Computed values

With SevenNet-l3i5 (machine-learned potential), we obtain for Na3HClF in C2/m (remark: doubtful: the cell and its end members may not have kept one structure) an E_mix (ref. Na₃HF₂ and Na₃HCl₂, both P3̄m1) of 51.32 meV/atom.